First-principles data

gas-phase dissociative electron attachment e⁻ + SiMe2Br2 → SiMe2Br⁻ + Br; r2SCAN-D4//ωB97X-D3(BJ) (remark: not checked against measurements); E_th (thermochemical, 0 K): 2.62 eV
CNH* dissociation into NH* and C* on the Si-terminated NbSi2(10-12) surface; RPBE//rev-vdW-DF2 (remark: not checked against measurements; the surface itself rearranges); ΔE_r (each adsorbed species calculated separately): -0.30 eV
Sc_Hf–V_O pair at the 180° domain wall lying in the (010) plane of the polar o-phase (Pca2₁) of Hf0.5Zr0.5O2, Pbca-type DW (tetragonal-mode reversal, no polar-layer shift), alternating (001) cation planes, charge state +1, complex at (0, 0, 0) and (0.25, -0.25, 0.25) of the nonpolar parent, 3-coordinate O site, 53 Å² of DW per complex, DW migration with O crossing the cation plane; r2SCAN on r2SCAN+rVV10 geometries (remark: not checked against measurements); barrier to domain-wall motion in the defect-free reference, same wall area: 0.774 eV
indium zinc oxide (amorphous, 2 In per 1 Zn), O atom (bonded to 4 In; 3.28 Å from the defect) at an O vacancy holding one H (charge +1; as H on metal; the missing O was bonded to 4 In; nearest metals In at 2.1 Å, In at 2.2 Å, In at 2.6 Å, In at 3.0 Å and In at 3.5 Å); HSE06 on r2SCAN geometries (remark: such values missed their lab check; a learned potential made the glass); ¹⁷O NMR quadrupolar coupling parameter C_Q: 1.67 MHz
RhSi [P213], freestanding 1.08-nm-thick (111)-oriented thin film, asymmetric slab of 16 atomic layers, Rh-terminated top surface cut 0.81 Å above the next Si layer; RPBE on rescaled r2SCAN geometries (remark: not checked against measurements); energy per atom relative to the bulk crystal at 0 K: 0.250 eV atom⁻¹; energy relative to bulk, normalised to the nominal surface area (T = 0 K): 1.65 J m⁻²
AlNbRu2 [Fm-3m]; r2SCAN + SOC (remark: not checked against measurements; it has a gap in HSE06, so may be no metal); specific Sharvin conductance, (001) plane: 0.0315 ×10¹⁵ S/m²; specific Sharvin conductance, (110) plane: 0.0335 ×10¹⁵ S/m²; specific Sharvin conductance, (111) plane: 0.0349 ×10¹⁵ S/m²; ballistic conductance per area, mean over all planes: 0.0335 ×10¹⁵ S/m²
dehydrated amorphous SiO2 with strained, exposed Si sites and 1.4 free OH/nm², surface Si atom (bonded to 4 O, and to N of the adsorbate; 1.5 Å below the adsorbate-free surface's top heavy atom) beside intact adsorbed SiMe3(NMe2), θ = 0.69 nm⁻²; HSE06 ΔSCF on r2SCAN+rVV10 geometries (remark: its lab check passed, but had no case like this; one small patch, and a learned potential made the glass; the surface is metastable, as it has a lower form); BE(Si 2p3/2) relative to E_vac of the surface prior to adsorption (single-line experimental calibration): 109.06 eV; Si 2p3/2 binding energy shift relative to the substrate peak: 0.21 eV
Si [Fd-3m], under uniaxial strain perpendicular to (110), in-plane lattice parameters fixed; r2SCAN; spacing of the Si-Si neighbours stretched most by the load at 0% strain in tension: 2.356 Å; spacing of the Si-Si neighbours stretched most by the load at 1.2% strain in tension: 2.370 Å; spacing of the Si-Si neighbours stretched most by the load at 3% strain in tension: 2.392 Å; spacing of the Si-Si neighbours stretched most by the load at 6% strain in tension: 2.432 Å; spacing of the Si-Si neighbours stretched most by the load at 9% strain in tension: 2.474 Å; spacing of the Si-Si neighbours stretched most by the load at 12% strain in tension: 2.518 Å